Computed values

BaCaGe (space group Pnma) by r2SCAN with spin–orbit coupling (remark: The undoped crystal's own electrons and holes change the coefficient by 10 μV/K or more up to 10¹⁹ per cm³ at 600 K and up to 10²⁰ at 900 K, and the second set's often at heavier doping and lower temperature too. Those values, of which some even have their sign reversed, hang on the gap, and on giving electrons and holes the same relaxation time. r2SCAN usually makes a gap too narrow. HSE06 gives these bands a gap of 0.68 eV) -> σcc/τ at zero doping and T = 300 K 0.00013 ×10¹⁸ per Ω m s, σcc/τ at zero doping and T = 600 K 0.034 ×10¹⁸ per Ω m s, σcc/τ at zero doping and T = 900 K 0.28 ×10¹⁸ per Ω m s
WO3 (space group Pbcm) by r2SCAN with spin–orbit coupling -> intrinsic σ/τ along the a axis at 900 K 4.1e-05 ×10¹⁸ per Ω m s, ratio of b-axis electrical conductivity to relaxation time at 900 K without doping 0.00033 ×10¹⁸ per Ω m s, σcc/τ at zero doping and T = 900 K 0.00041 ×10¹⁸ per Ω m s
half-Heusler LiZnAs by HSE06 with spin–orbit coupling -> ratio of electrical conductivity to relaxation time at 900 K without doping 0.00061 ×10¹⁸ per Ω m s
CuAuGa2S4 (space group I-4) by r2SCAN with spin–orbit coupling (remark: The undoped crystal's own electrons and holes change the coefficient by 10 μV/K or more up to 10¹⁹ per cm³ at 900 K, and the second set's often at heavier doping and lower temperature too. Those values hang on the gap, and on giving electrons and holes the same relaxation time. r2SCAN usually makes a gap too narrow. HSE06 gives these bands a gap of 1.59 eV) -> intrinsic σ/τ along the a axis at 600 K 0.0027 ×10¹⁸ per Ω m s, intrinsic σ/τ along the a axis at 900 K 0.066 ×10¹⁸ per Ω m s, σcc/τ at zero doping and T = 600 K 0.0029 ×10¹⁸ per Ω m s, σcc/τ at zero doping and T = 900 K 0.070 ×10¹⁸ per Ω m s
Rb2GeSe3 (space group C2/m) by r2SCAN with spin–orbit coupling -> ratio of electrical conductivity to relaxation time at 900 K without doping 8.7e-05 ×10¹⁸ per Ω m s
1T-ZrS2 by HSE06 with spin–orbit coupling -> intrinsic σ/τ along the a axis at 900 K 0.00064 ×10¹⁸ per Ω m s, σcc/τ at zero doping and T = 900 K 0.00069 ×10¹⁸ per Ω m s
Pb2PdCl6 (space group P21/c) by r2SCAN with spin–orbit coupling -> ratio of electrical conductivity to relaxation time at 900 K without doping 0.00059 ×10¹⁸ per Ω m s
Rb2PdI2Br4 (space group I4/mmm) by HSE06 with spin–orbit coupling -> intrinsic σ/τ along the a axis at 600 K 0.00047 ×10¹⁸ per Ω m s, intrinsic σ/τ along the a axis at 900 K 0.013 ×10¹⁸ per Ω m s, σcc/τ at zero doping and T = 600 K 0.0057 ×10¹⁸ per Ω m s, σcc/τ at zero doping and T = 900 K 0.19 ×10¹⁸ per Ω m s
Sn2SeS3 (space group Pm) by HSE06 with spin–orbit coupling -> ratio of electrical conductivity to relaxation time at 900 K without doping 0.00030 ×10¹⁸ per Ω m s
AgTeSe3 (space group C2/m) by r2SCAN with spin–orbit coupling (remark: The undoped crystal's own electrons and holes change the coefficient by 10 μV/K or more up to 10²⁰ per cm³ at 300 K, up to 10²⁰ at 600 K and up to 10²¹ at 900 K, and the second set's often at heavier doping and lower temperature too. Those values, of which some even have their sign reversed, hang on the overlap, and on giving electrons and holes the same relaxation time. r2SCAN can close a real gap. HSE06 gives these bands a gap of 0.16 eV) -> ratio of electrical conductivity to relaxation time at 300 K without doping 7.3 ×10¹⁸ per Ω m s, ratio of electrical conductivity to relaxation time at 600 K without doping 12 ×10¹⁸ per Ω m s, ratio of electrical conductivity to relaxation time at 900 K without doping 17 ×10¹⁸ per Ω m s
TmCuPb (space group P6_3mc) by r2SCAN with spin–orbit coupling (remark: The undoped crystal's own electrons and holes change the coefficient by 10 μV/K or more up to 10²⁰ per cm³ at 300 K, up to 10²¹ at 600 K and up to 10²¹ at 900 K, and the second set's often at heavier doping and lower temperature too. Those values, of which some even have their sign reversed, hang on the overlap, and on giving electrons and holes the same relaxation time. r2SCAN can close a real gap. In the DFT code and without spin-orbit coupling, HSE06 gives these bands no gap) -> intrinsic σ/τ along the a axis at 300 K 110 ×10¹⁸ per Ω m s, intrinsic σ/τ along the a axis at 600 K 110 ×10¹⁸ per Ω m s, intrinsic σ/τ along the a axis at 900 K 110 ×10¹⁸ per Ω m s, σcc/τ at zero doping and T = 300 K 38 ×10¹⁸ per Ω m s, σcc/τ at zero doping and T = 600 K 39 ×10¹⁸ per Ω m s, σcc/τ at zero doping and T = 900 K 41 ×10¹⁸ per Ω m s
Be2SnSiP4 (space group I-4) by r2SCAN with spin–orbit coupling -> intrinsic σ/τ along the a axis at 600 K 6.3e-05 ×10¹⁸ per Ω m s, intrinsic σ/τ along the a axis at 900 K 0.0055 ×10¹⁸ per Ω m s, σcc/τ at zero doping and T = 600 K 3.8e-05 ×10¹⁸ per Ω m s, σcc/τ at zero doping and T = 900 K 0.0033 ×10¹⁸ per Ω m s
BaAg2SnSe4 (space group I222) by r2SCAN with spin–orbit coupling (remark: The undoped crystal's own electrons and holes change the coefficient by 10 μV/K or more up to 10¹⁸ per cm³ at 600 K and up to 10¹⁹ at 900 K, and the second set's often at heavier doping and lower temperature too. Those values hang on the gap, and on giving electrons and holes the same relaxation time. r2SCAN usually makes a gap too narrow. HSE06 gives these bands a gap of 0.88 eV) -> σcc/τ at zero doping and T = 300 K 0.00014 ×10¹⁸ per Ω m s, σcc/τ at zero doping and T = 600 K 0.023 ×10¹⁸ per Ω m s, σcc/τ at zero doping and T = 900 K 0.17 ×10¹⁸ per Ω m s
Ba2ZnAsN (space group P2_1/m) by HSE06 with spin–orbit coupling -> ratio of electrical conductivity to relaxation time at 900 K without doping 0.0056 ×10¹⁸ per Ω m s
Ba2Ca2Bi2Se (space group I4/mmm) by r2SCAN with spin–orbit coupling (remark: The undoped crystal's own electrons and holes change the coefficient by 10 μV/K or more up to 10¹⁸ per cm³ at 600 K and up to 10¹⁹ at 900 K, and the second set's often at heavier doping and lower temperature too. Those values hang on the gap, and on giving electrons and holes the same relaxation time. r2SCAN usually makes a gap too narrow. HSE06 gives these bands a gap of 0.45 eV) -> ratio of electrical conductivity to relaxation time at 300 K without doping 0.0024 ×10¹⁸ per Ω m s, ratio of electrical conductivity to relaxation time at 600 K without doping 0.16 ×10¹⁸ per Ω m s, ratio of electrical conductivity to relaxation time at 900 K without doping 0.77 ×10¹⁸ per Ω m s
wurtzite InAs (space group P63mc) by HSE06 with spin–orbit coupling -> ratio of electrical conductivity to relaxation time at 300 K without doping 0.00074 ×10¹⁸ per Ω m s, ratio of electrical conductivity to relaxation time at 600 K without doping 0.073 ×10¹⁸ per Ω m s, ratio of electrical conductivity to relaxation time at 900 K without doping 0.40 ×10¹⁸ per Ω m s